Computed values

Within PBE+D3(BJ), ordered LaAl0.75Ga0.25O3 in #148 (remark: doubtful: it includes the strain energy of another functional's geometry) is found to have an energy of mixing from LaGaO3 and LaAlO3 in the R-3c structure of 4.603 meV/atom.
Within AM05, the (100) surface of Mn1 P2 V1 in #31 (9.2 Å thick) (remark: doubtful) is found to have a work function of 4.44 eV.
A C dopant on a N site in w-aluminum nitride (x_C = 2.78%) was studied in r2SCAN, where its net spin moment of the cell equals 1 μB and its largest spin moment on one atom equals 0.363 μB.
The (010) surface of ordered Sn0.5Ge0.5Se0.25Te0.75 in #8 (6.5 Å thick) was studied in PBE, where its surface energy equals 0.29 J/m².
Within r2SCAN, a neutral Nb self-interstitial in C3 Nb1 Si2 in #156 (24 atoms per supercell) is found to have a density of states within about 0.4 eV of the Fermi level of 0.236 states/eV per atom.
Within PBEsol, a Sb dopant on a Ge site in nickel germanate (Ni2GeO4) in #227 (substitution level 1/4) (remark: doubtful) is found to have a substitution energy of 1.83 eV.
Within PBE, Al1 In1 N6 Sc4 in #5 is found to have a mean distance from In to its 6 nearest neighbours of 2.309 Å and a mean distance from Al to its 6 nearest neighbours of 2.167 Å.
Within HSE06, a sheet of Hf3S4Se2 is found to have a calculated widest gap near the Fermi level of 1.733 eV and a calculated gap between filled and empty levels of 1.733 eV.
A 2D form of ordered In0.5Ga0.5Se0.75S0.25 was studied in PBE+D4 (remark: doubtful), where its ionization potential equals 5.94 eV.
Within PBEsol, Ge substituting for Si (next to 2 Ni, 4 Pt and 5 Si) in PtNiSi2 in Pm (16.7% Ge) is found to have a density of states within about 0.4 eV of the Fermi level of 0.295 states/eV per atom.
F1 Hf1 N1 in #2 was studied in PBE, where its bulk modulus equals 106 GPa.
Within PBEsol, a neutral C interstitial in Hf3CN2 in P21/m (24-atom cell) is found to have a density of states within about 0.4 eV of the Fermi level of 0.213 states/eV per atom.
Within PBE, the (11-20) surface of ordered In0.8Ga0.2As0.8Sb0.2 in #160 (8.6 Å thick) is found to have a calculated smallest direct gap of 0.886 eV.
Cd2AsCl in P3m1 was studied in PET-MAD-S 1.6 (machine-learned potential), where its bulk modulus equals 32 GPa.
A neutral vacancy on the O sublattice (next to 1 Hf and 1 Zr) in ordered Hf0.75Zr0.25O2 in #121 (24 atoms per supercell) was studied in PBE, where its largest shift of a host atom equals 0.273 Å.
The (10-10) surface of WP in P63mc (5.2 Å film) was studied in MACE-MPA-0 (machine-learned potential), where its surface energy equals 1.22 J/m².
Within PBEsol, the (010) surface of ordered Hf0.5Ti0.5O2 in #11 (7.7 Å thick) is found to have a surface energy of 0.56 J/m².
Within PBEsol, the (100) surface of Ga1 Ni2 Sb1 in #31 (5.5 Å thick) is found to have a surface energy of 1.40 J/m².
The (11-20) surface of Al2 N1 P1 in #156 (6.9 Å thick) was studied in HSE06, where its ionization potential equals 5.76 eV.
A 2D form of I1 P1 Zn2 was studied in PBEsol, where its calculated band gap equals 1.12 eV.
SnSi5C6 in Pm was studied in GFN1-xTB (tight binding), where its mean electron mass equals 0.42 electron masses.
Within PBE, a neutral Pb-on-Sb antisite in PbSb2O6 in P-31m (27-atom cell) is found to have a mean outward shift of the defect site's first shell of neighbours of 0.162 Å and a largest shift of a host atom of 0.166 Å.
Ga3 Ni2 in #164 was studied in r2SCAN (remark: doubtful: it includes the strain energy of another functional's geometry), where its energy of formation equals -0.43 eV per atom.
Within LDA, a 2D form of Nb1 S8 W3 in #8 (2 monolayers) is found to have a density of states within about 0.2 eV of the Fermi level of 0.301 states/eV per atom.